Relaxed structures from a DFT study of interstitial B at the Frank partial of vacancy type in Si (Fd-3m)

They can include metastable forms and reference structures, such as a clean host or a free molecule. Learned potentials proposed many of the starting structures, and made any amorphous part.

The defect in the dipole's cell (BSi616, charge +3), relaxed in r2SCAN:
617
Lattice="21.269 -20.057 -2.2998 19.0102 20.057 1.6686 0 0 15.3992" pbc="T T T"
Si 34.042 -6.063 -0.568
Si 34.062 -3.668 -0.58
Si 36.29 -2.796 -0.599
Si 31.87 -7.074 -0.529
Si 29.678 -3.276 -0.532
Si 22.993 -13.385 -0.352
Si 23.025 -11.031 -0.358
Si 29.712 -10.604 -0.435
Si 25.255 -10.166 -0.384
Si 25.29 -7.807 -0.383
Si 20.735 -7.3 -0.352
Si 27.485 -6.815 -0.413
Si 20.726 -4.99 -0.35
Si 27.529 -4.441 -0.39
Si 22.927 -4.219 -0.353
Si 18.608 -1.137 -0.385
Si 18.435 -17.276 -0.323
Si 20.707 -16.522 -0.335
Si 20.737 -14.17 -0.331
Si 16.184 -13.322 -0.294
Si 16.196 -10.958 -0.289
Si 18.478 -10.34 -0.323
Si 18.494 -8.017 -0.332
Si 14.018 -6.88 -0.292
Si 14.032 -4.544 -0.331
Si 16.34 -4.167 -0.347
Si 22.733 -1.938 -0.295
Si 11.759 -9.713 -0.194
Si 11.725 -7.323 -0.162
Si 24.835 -1.109 -0.195
Si 24.854 1.158 -0.15
Si 7.354 -6.05 -0.084
Si 7.385 -3.633 -0.039
Si 9.655 -2.885 -0.044
Si 2.811 -0.377 0.05
Si 0.561 0.394 0.031
Si 7.303 0.441 0.136
Si 27.124 1.393 0.111
Si 9.54 -0.349 0.246
Si 30.812 0.336 1.198
Si 13.18 -1.367 1.27
Si 33.025 -0.45 1.271
Si 39.707 -0.38 1.325
Si 37.465 0.394 1.316
Si 30.74 -6.375 1.417
Si 30.785 -3.965 1.403
Si 32.938 -2.891 1.351
Si 15.459 -1.141 1.423
Si 30.628 2.898 1.383
Si 32.891 3.655 1.381
Si 32.92 6.076 1.415
Si 26.364 -13.26 1.547
Si 26.394 -10.885 1.536
Si 28.576 -9.895 1.5
Si 28.618 -7.509 1.501
Si 24.122 -7.141 1.546
Si 26.316 -3.865 1.541
Si 15.441 1.128 1.517
Si 28.552 7.355 1.484
Si 28.518 9.745 1.517
Si 21.853 -17.285 1.59
Si 24.112 -16.489 1.579
Si 17.316 -14.123 1.624
Si 24.136 -14.126 1.57
Si 19.592 -13.422 1.599
Si 19.62 -11.08 1.598
Si 21.874 -10.317 1.572
Si 15.108 -10.095 1.643
Si 21.895 -7.982 1.569
Si 15.102 -7.748 1.629
Si 17.392 -7.242 1.595
Si 17.411 -4.939 1.581
Si 24.125 -4.812 1.559
Si 19.632 -4.229 1.576
Si 12.962 -3.654 1.592
Si 19.595 -1.92 1.561
Si 21.735 -1.147 1.624
Si 17.553 1.944 1.578
Si 23.943 4.193 1.633
Si 26.249 4.562 1.583
Si 26.262 6.902 1.578
Si 21.781 8.041 1.637
Si 21.795 10.362 1.642
Si 24.076 10.985 1.595
Si 24.089 13.347 1.619
Si 12.832 -10.642 1.714
Si 26.072 -1.574 1.716
Si 21.7 1.157 1.656
Si 17.353 4.226 1.671
Si 12.767 4.412 1.74
Si 19.551 5.003 1.651
Si 19.543 7.314 1.665
Si 14.985 7.8 1.715
Si 15.021 10.162 1.723
Si 17.246 11.039 1.688
Si 17.278 13.394 1.692
Si 19.531 14.187 1.666
Si 19.56 16.539 1.678
Si 21.831 17.296 1.666
Si 8.41 -6.991 1.825
Si 10.656 -6.365 1.787
Si 10.656 -3.946 1.838
Si 23.842 1.92 1.752
Si 12.797 6.792 1.76
Si 10.567 10.581 1.783
Si 3.97 -3.545 1.914
Si 6.241 -2.799 1.904
Si 10.685 3.141 1.937
Si 6.223 3.66 1.942
Si 6.234 6.054 1.918
Si 8.414 7.05 1.885
Si 6.186 -0.386 2.036
Si 3.945 0.409 1.99
Si 3.986 2.803 1.953
Si 27.696 0.124 2.055
Si 10.562 0.677 2.227
Si 29.718 -0.689 3.011
Si 12.608 -0.118 3.139
Si 36.333 -0.4 3.235
Si 34.107 0.402 3.209
Si 31.877 -7.086 3.336
Si 34.045 -6.064 3.287
Si 34.065 -3.668 3.277
Si 29.597 -3.163 3.274
Si 36.291 -2.796 3.255
Si 34.032 2.819 3.293
Si 36.299 3.569 3.277
Si 29.622 3.975 3.336
Si 29.714 -10.607 3.418
Si 27.479 -6.803 3.43
Si 27.513 -4.425 3.442
Si 16.448 -1.895 3.375
Si 14.231 1.581 3.438
Si 29.622 6.399 3.385
Si 31.867 7.024 3.353
Si 18.43 -17.278 3.531
Si 20.704 -16.524 3.518
Si 20.735 -14.171 3.52
Si 22.991 -13.384 3.499
Si 23.024 -11.031 3.493
Si 18.478 -10.339 3.527
Si 25.253 -10.162 3.465
Si 18.494 -8.017 3.517
Si 25.288 -7.802 3.464
Si 20.735 -7.299 3.497
Si 20.728 -4.989 3.498
Si 14.029 -4.544 3.521
Si 16.336 -4.169 3.506
Si 22.93 -4.216 3.49
Si 22.742 -1.935 3.549
Si 18.592 -1.137 3.481
Si 18.538 1.167 3.519
Si 27.314 3.692 3.521
Si 25.168 7.793 3.498
Si 25.166 10.134 3.51
Si 27.444 10.678 3.457
Si 16.182 -13.321 3.555
Si 16.196 -10.957 3.561
Si 14.017 -6.879 3.559
Si 24.845 -1.109 3.619
Si 20.678 1.941 3.569
Si 13.971 3.867 3.639
Si 20.643 4.25 3.573
Si 16.157 4.816 3.607
Si 22.859 4.969 3.555
Si 16.156 7.147 3.63
Si 22.881 7.271 3.557
Si 18.38 7.995 3.597
Si 18.4 10.331 3.606
Si 20.651 11.102 3.573
Si 20.678 13.443 3.585
Si 16.136 14.13 3.624
Si 22.953 14.148 3.553
Si 16.161 16.495 3.626
Si 18.414 17.298 3.61
Si 11.76 -9.708 3.655
Si 11.724 -7.32 3.688
Si 24.827 1.16 3.703
Si 11.662 7.481 3.7
Si 11.704 9.87 3.702
Si 13.881 10.875 3.656
Si 13.913 13.253 3.655
Si 7.355 -6.049 3.766
Si 7.386 -3.632 3.811
Si 9.656 -2.884 3.805
Si 9.555 6.318 3.809
Si 2.809 -0.378 3.908
Si 0.558 0.393 3.895
Si 27.102 1.406 3.864
Si 7.359 2.876 3.87
Si 9.541 3.889 3.856
Si 7.305 0.441 3.985
Si 9.541 -0.349 4.094
Si 30.722 0.364 4.99
Si 13.177 -1.365 5.125
Si 32.954 -0.433 5.088
Si 30.722 -6.33 5.245
Si 30.738 -3.898 5.206
Si 32.912 -2.872 5.187
Si 39.686 -0.38 5.187
Si 37.432 0.393 5.181
Si 30.611 2.914 5.229
Si 32.881 3.658 5.227
Si 28.575 -9.885 5.346
Si 28.615 -7.496 5.342
Si 15.455 -1.141 5.283
Si 32.917 6.079 5.263
Si 28.551 7.364 5.329
Si 21.856 -17.284 5.439
Si 24.114 -16.488 5.429
Si 24.137 -14.124 5.42
Si 19.586 -13.424 5.449
Si 26.365 -13.257 5.396
Si 19.617 -11.082 5.448
Si 26.394 -10.88 5.384
Si 21.872 -10.318 5.422
Si 21.894 -7.983 5.418
Si 17.394 -7.24 5.446
Si 24.12 -7.14 5.394
Si 17.415 -4.937 5.432
Si 24.121 -4.811 5.406
Si 19.637 -4.227 5.426
Si 26.309 -3.864 5.384
Si 12.961 -3.653 5.444
Si 19.61 -1.917 5.415
Si 15.426 1.128 5.376
Si 17.534 1.947 5.443
Si 26.225 4.631 5.406
Si 26.251 6.953 5.417
Si 28.519 9.752 5.366
Si 24.073 10.996 5.445
Si 17.308 -14.126 5.474
Si 15.108 -10.092 5.493
Si 15.104 -7.746 5.479
Si 26.047 -1.576 5.543
Si 21.754 -1.145 5.475
Si 21.679 1.159 5.506
Si 17.348 4.229 5.522
Si 23.931 4.208 5.48
Si 19.545 5.008 5.502
Si 19.539 7.318 5.516
Si 21.776 8.045 5.486
Si 21.794 10.366 5.491
Si 17.247 11.038 5.54
Si 17.279 13.393 5.546
Si 24.088 13.354 5.468
Si 19.532 14.186 5.518
Si 19.56 16.538 5.533
Si 21.831 17.293 5.519
Si 12.833 -10.637 5.564
Si 10.656 -6.364 5.639
Si 23.814 1.935 5.592
Si 12.768 4.411 5.591
Si 12.798 6.791 5.612
Si 14.987 7.799 5.566
Si 15.022 10.161 5.575
Si 10.57 10.573 5.642
Si 8.41 -6.99 5.675
Si 10.656 -3.945 5.689
Si 8.415 7.047 5.738
Si 3.973 -3.548 5.766
Si 6.243 -2.8 5.754
Si 27.675 0.113 5.775
Si 3.953 0.409 5.84
Si 3.988 2.802 5.803
Si 10.685 3.141 5.787
Si 6.224 3.66 5.793
Si 6.235 6.053 5.769
Si 6.191 -0.387 5.886
Si 10.558 0.678 6.076
Si 29.657 -0.67 6.836
Si 12.601 -0.118 6.993
Si 34.031 -6.051 7.135
Si 34.035 -3.653 7.12
Si 29.582 -3.142 7.116
Si 36.268 -2.793 7.105
Si 36.263 -0.397 7.094
Si 34 0.4 7.068
Si 34.008 2.819 7.143
Si 36.285 3.564 7.128
Si 31.856 -7.054 7.172
Si 16.459 -1.894 7.229
Si 29.605 3.998 7.177
Si 29.62 6.415 7.235
Si 31.866 7.031 7.201
Si 22.991 -13.383 7.348
Si 23.025 -11.029 7.342
Si 29.712 -10.601 7.264
Si 25.253 -10.159 7.314
Si 25.288 -7.798 7.312
Si 20.737 -7.296 7.348
Si 27.478 -6.8 7.276
Si 20.732 -4.986 7.349
Si 27.513 -4.421 7.283
Si 22.934 -4.211 7.341
Si 18.607 -1.136 7.336
Si 14.222 1.58 7.298
Si 27.284 3.791 7.326
Si 25.16 7.814 7.348
Si 27.443 10.679 7.308
Si 18.429 -17.277 7.375
Si 20.703 -16.523 7.365
Si 20.735 -14.17 7.368
Si 16.175 -13.324 7.406
Si 16.193 -10.959 7.411
Si 18.476 -10.34 7.378
Si 18.495 -8.016 7.368
Si 14.018 -6.878 7.409
Si 14.032 -4.543 7.371
Si 16.339 -4.168 7.357
Si 22.765 -1.929 7.406
Si 18.539 1.168 7.374
Si 20.678 1.944 7.426
Si 20.637 4.253 7.421
Si 22.849 4.977 7.404
Si 22.877 7.278 7.406
Si 25.162 10.149 7.361
Si 20.653 11.1 7.426
Si 20.681 13.441 7.436
Si 22.956 14.145 7.407
Si 11.759 -9.708 7.506
Si 11.726 -7.32 7.539
Si 24.874 -1.104 7.478
Si 24.782 1.167 7.544
Si 27.05 1.512 7.475
Si 13.971 3.867 7.492
Si 16.158 4.817 7.461
Si 16.157 7.146 7.482
Si 18.381 7.995 7.45
Si 18.402 10.329 7.458
Si 13.88 10.877 7.51
Si 13.91 13.256 7.51
Si 16.134 14.132 7.478
Si 16.155 16.497 7.481
Si 18.41 17.298 7.464
Si 7.355 -6.05 7.617
Si 11.664 7.48 7.554
Si 11.705 9.869 7.559
Si 7.386 -3.633 7.662
Si 9.655 -2.885 7.656
Si 0.566 0.394 7.738
Si 7.359 2.875 7.72
Si 9.542 3.888 7.707
Si 9.556 6.316 7.66
Si 2.815 -0.379 7.754
Si 7.306 0.44 7.836
Si 9.541 -0.349 7.945
Si 30.532 0.4 8.872
Si 32.886 -2.873 9.048
Si 13.175 -1.367 8.974
Si 32.833 -0.435 8.971
Si 39.692 -0.38 9.019
Si 37.44 0.393 9.004
Si 30.709 -6.323 9.101
Si 30.712 -3.883 9.063
Si 15.453 -1.14 9.129
Si 30.572 2.941 9.088
Si 32.861 3.656 9.075
Si 32.906 6.077 9.113
Si 26.365 -13.258 9.244
Si 26.393 -10.881 9.233
Si 28.574 -9.886 9.195
Si 28.608 -7.497 9.191
Si 24.133 -7.123 9.244
Si 26.341 -3.83 9.229
Si 15.43 1.128 9.229
Si 28.547 7.366 9.183
Si 28.52 9.753 9.217
Si 21.855 -17.285 9.286
Si 24.113 -16.488 9.277
Si 17.312 -14.123 9.321
Si 24.136 -14.125 9.268
Si 19.59 -13.42 9.297
Si 19.621 -11.077 9.297
Si 21.877 -10.31 9.271
Si 15.102 -10.098 9.343
Si 21.904 -7.972 9.267
Si 15.102 -7.751 9.329
Si 17.394 -7.24 9.296
Si 17.418 -4.937 9.282
Si 24.142 -4.787 9.254
Si 19.64 -4.225 9.277
Si 12.961 -3.654 9.294
Si 19.63 -1.915 9.27
Si 21.778 -1.139 9.332
Si 17.54 1.946 9.3
Si 23.929 4.208 9.318
Si 26.215 4.663 9.256
Si 26.245 6.974 9.263
Si 21.78 8.043 9.342
Si 21.796 10.363 9.345
Si 24.076 10.987 9.307
Si 24.089 13.348 9.324
Si 12.825 -10.65 9.414
Si 26.158 -1.518 9.377
Si 21.693 1.164 9.358
Si 17.353 4.228 9.375
Si 12.768 4.409 9.443
Si 19.551 5.005 9.358
Si 19.542 7.315 9.369
Si 14.988 7.798 9.417
Si 15.024 10.16 9.425
Si 17.249 11.037 9.39
Si 17.281 13.392 9.394
Si 19.534 14.185 9.368
Si 19.563 16.537 9.381
Si 21.833 17.293 9.368
Si 8.409 -6.993 9.526
Si 10.655 -6.366 9.489
Si 10.656 -3.947 9.539
Si 27.481 0.479 9.501
Si 23.83 1.934 9.473
Si 12.801 6.787 9.462
Si 10.561 10.593 9.486
Si 3.973 -3.548 9.617
Si 6.243 -2.8 9.604
Si 10.685 3.14 9.637
Si 6.225 3.661 9.642
Si 6.236 6.054 9.617
Si 8.414 7.051 9.586
Si 6.191 -0.388 9.736
Si 3.953 0.409 9.689
Si 3.989 2.803 9.652
Si 10.559 0.677 9.927
Si 12.601 -0.119 10.842
Si 36.278 -2.795 10.945
Si 29.641 -0.71 10.862
Si 36.295 -0.4 10.909
Si 34.05 0.405 10.866
Si 31.866 -7.073 11.007
Si 34.036 -6.059 10.978
Si 34.049 -3.66 10.959
Si 29.562 -3.192 11.018
B 26.923 1.681 10.981
Si 34.013 2.821 10.98
Si 36.289 3.568 10.973
Si 29.547 3.968 11.04
Si 29.712 -10.603 11.112
Si 27.471 -6.814 11.128
Si 27.486 -4.438 11.15
Si 16.454 -1.895 11.073
Si 14.221 1.58 11.148
Si 27.228 3.637 11.1
Si 29.597 6.392 11.092
Si 31.848 7.014 11.052
Si 18.43 -17.278 11.222
Si 20.704 -16.523 11.213
Si 20.735 -14.171 11.217
Si 22.991 -13.385 11.196
Si 23.023 -11.032 11.191
Si 18.48 -10.335 11.226
Si 25.252 -10.165 11.163
Si 18.503 -8.009 11.216
Si 25.282 -7.806 11.163
Si 20.747 -7.283 11.196
Si 20.751 -4.968 11.196
Si 14.03 -4.546 11.22
Si 16.337 -4.169 11.205
Si 22.96 -4.185 11.188
Si 22.852 -1.891 11.248
Si 18.6 -1.136 11.176
Si 18.554 1.167 11.229
Si 25.172 7.785 11.22
Si 25.167 10.128 11.225
Si 27.443 10.676 11.16
Si 16.18 -13.324 11.254
Si 16.196 -10.957 11.26
Si 14.016 -6.881 11.258
Si 24.978 -1.04 11.321
Si 25.021 1.237 11.339
Si 20.699 1.938 11.284
Si 13.972 3.866 11.343
Si 20.652 4.248 11.276
Si 16.159 4.816 11.311
Si 22.869 4.966 11.259
Si 16.158 7.146 11.333
Si 22.884 7.267 11.261
Si 18.382 7.994 11.301
Si 18.402 10.329 11.308
Si 20.654 11.1 11.277
Si 13.909 13.257 11.35
Si 20.681 13.44 11.287
Si 16.133 14.131 11.322
Si 22.956 14.145 11.259
Si 16.154 16.497 11.32
Si 18.409 17.298 11.307
Si 11.756 -9.715 11.356
Si 11.724 -7.325 11.388
Si 11.662 7.481 11.397
Si 11.703 9.87 11.396
Si 13.879 10.878 11.354
Si 7.355 -6.051 11.467
Si 7.386 -3.634 11.511
Si 9.655 -2.886 11.506
Si 9.555 6.318 11.508
Si 2.812 -0.378 11.601
Si 0.563 0.394 11.581
Si 7.359 2.875 11.569
Si 9.541 3.889 11.556
Si 7.306 0.441 11.685
Si 9.541 -0.35 11.795
Si 28.094 0.61 12.034
Si 13.174 -1.368 12.822
Si 33.036 -0.44 12.812
Si 30.805 0.321 12.803
Si 37.441 0.393 12.846
Si 30.733 -6.361 12.938
Si 30.769 -3.942 12.907
Si 32.931 -2.883 12.892
Si 39.693 -0.379 12.864
Si 30.588 2.923 12.939
Si 32.879 3.649 12.922
Si 28.575 -9.889 13.044
Si 28.613 -7.5 13.042
Si 15.451 -1.141 12.976
Si 32.909 6.076 12.961
Si 28.548 7.356 13.037
Si 21.854 -17.284 13.136
Si 24.113 -16.488 13.127
Si 24.136 -14.124 13.118
Si 19.59 -13.424 13.147
Si 26.365 -13.258 13.094
Si 19.618 -11.082 13.146
Si 26.394 -10.882 13.083
Si 21.871 -10.322 13.121
Si 21.89 -7.988 13.119
Si 17.397 -7.237 13.143
Si 24.116 -7.157 13.099
Si 17.421 -4.934 13.128
Si 24.108 -4.833 13.115
Si 19.645 -4.223 13.122
Si 26.3 -3.922 13.111
Si 12.96 -3.655 13.143
Si 19.633 -1.913 13.099
Si 15.43 1.127 13.077
Si 17.539 1.945 13.145
Si 26.255 4.534 13.094
Si 26.267 6.879 13.121
Si 28.516 9.745 13.069
Si 17.314 -14.124 13.172
Si 15.108 -10.094 13.192
Si 15.106 -7.747 13.177
Si 21.783 -1.142 13.153
Si 21.782 1.161 13.184
Si 17.355 4.227 13.224
Si 23.949 4.199 13.186
Si 19.554 5.004 13.206
Si 19.544 7.314 13.219
Si 21.782 8.039 13.191
Si 21.797 10.361 13.195
Si 17.247 11.039 13.238
Si 24.077 10.985 13.157
Si 24.09 13.347 13.175
Si 17.279 13.393 13.242
Si 19.532 14.186 13.216
Si 19.56 16.538 13.228
Si 21.831 17.295 13.216
Si 12.833 -10.644 13.264
Si 10.654 -6.368 13.338
Si 26.042 -1.647 13.307
Si 23.947 1.921 13.26
Si 12.767 4.412 13.291
Si 12.798 6.791 13.31
Si 14.986 7.8 13.265
Si 15.021 10.162 13.272
Si 10.565 10.582 13.326
Si 8.408 -6.995 13.376
Si 10.655 -3.949 13.388
Si 8.414 7.05 13.434
Si 3.971 -3.546 13.464
Si 6.242 -2.8 13.453
Si 3.951 0.41 13.537
Si 3.988 2.803 13.502
Si 10.684 3.141 13.487
Si 6.224 3.66 13.491
Si 6.235 6.054 13.467
Si 6.19 -0.387 13.584
Si 10.558 0.678 13.776
Si 27.795 -0.273 14.078
Si 29.919 -0.861 14.702
Si 12.601 -0.119 14.69
Si 36.341 -0.4 14.779
Si 34.115 0.402 14.763
Si 34.026 2.818 14.839
Si 36.296 3.568 14.823
Si 16.46 -1.893 14.916
Si 29.623 3.976 14.902
Si 29.621 6.4 14.938
Si 31.867 7.022 14.905
Si 14.221 1.58 14.994
Si 27.32 3.666 15.049
Si 27.443 10.674 15.009
Si 18.579 1.168 15.057
Si 20.731 1.936 15.099
Si 20.653 4.245 15.123
Si 22.867 4.963 15.11
Si 22.888 7.264 15.109
Si 25.179 7.761 15.054
Si 18.38 7.995 15.148
Si 25.171 10.112 15.065
Si 20.652 11.101 15.124
Si 20.68 13.441 15.135
Si 22.954 14.148 15.106
Si 13.971 3.868 15.19
Si 16.158 4.817 15.158
Si 16.156 7.147 15.181
Si 11.661 7.483 15.247
Si 11.702 9.872 15.247
Si 18.4 10.33 15.156
Si 13.879 10.877 15.203
Si 13.909 13.255 15.199
Si 16.133 14.132 15.17
Si 16.156 16.497 15.169
Si 18.41 17.299 15.156
Si 7.358 2.875 15.419
Si 9.54 3.889 15.406
Si 9.554 6.318 15.358
